Calculated properties

Within PBEsol+D3(BJ), the C_N defect (site 6 of 8) in Sn2GeSi3N8 in #6 (12.5% C doping) is found to have a net spin moment of the cell of 1 μB and a largest spin moment on one atom of 0.370 μB.
Within HSE06+D3(BJ), CuAu-ordered InGaSb2 (remark: doubtful: it includes the strain energy of another functional's geometry) is found to have an energy of mixing from InSb and GaSb in the F-43m structure of 16.70 meV/atom.
Within HSE, a nanosheet of Ga2SeS is found to have an electron affinity of 3.40 eV.
When GeS (orthorhombic, Pnma) is measured, the formation enthalpy is -69 kJ/mol. Within GGA-PBE, germanium monosulfide in #160 is found to have a formation energy of -0.24 eV per atom.
Within r²SCAN, Ga substituting for Sn (site 1 of 2) in Sn3N4 in P31c (1 in 12) (remark: doubtful) is found to have a net spin moment of the cell of 1 μB.
A neutral Sn vacancy in SnSiGe2 in Pmn21 (32-atom cell) was studied in r²SCAN, where its mean outward shift of the defect site's first shell of neighbours equals -0.302 Å and its largest shift of a host atom equals 0.560 Å.
The neutral V_Ti defect (site 2 of 2) in Ti2SiGe in #47 (periodic cell with 32 atoms) was studied in GGA-PBE, where its density of states within about 0.4 eV of the Fermi level equals 0.652 states/eV per atom.
Within GGA-PBE, the (010) surface plane of SrTaNO2 in #26 (23.0 Å thick layer) (remark: doubtful: it includes the strain energy of another functional's geometry) is found to have a surface energy of 1.77 J/m².
TaPO5 in #129 was studied in r²SCAN, where its bulk modulus equals 146 GPa.
The (10-11) surface plane of Fe2Ni in #164 (7.9 Å thick layer) was studied in EAM (force field), where its surface energy equals 1.56 J/m².
Experimentally, bulk MgTe (β, wurtzite, P63mc) has a band gap of 3.49 eV (direct). The (10-10) surface of wurtzite MgTe in P63mc (7.9 Å film) was studied in HSE06@PBE, where its computed smallest direct gap equals 3.311 eV.
Within SevenNet-l3i5 (machine-learned potential), HfPbSi4N8 in #1 is found to have a shear modulus (Hill average) of 83.40 GPa, a Young's modulus (Hill average) of 211.3 GPa, a highest zone-centre vibration of the computed cell of 991.4 cm⁻¹ and an energy of mixing from PbSi2N4 and HfSi2N4 in the Cc structure of 5.388 meV/atom.
A sheet of InGaSSe in R3m (1 layer) was studied in r2SCAN+D3(BJ) (remark: doubtful), where its electron affinity equals 4.34 eV.
Cl substituting for O (next to 2 Ta) in Ba2ScTaO6 in Amm2 (1 in 18) was studied in SevenNet-0 (machine-learned potential), where its substitution energy equals 2.61 eV.
In3Ga2P3As2 in R3m was studied in PBE+D3 (remark: doubtful: it includes the strain energy of another functional's geometry), where its formation energy equals -0.29 eV per atom.
PtCuAl4 in #166 was studied in GGA-PBEsol, where its volume equals 16.5 Å³ per atom.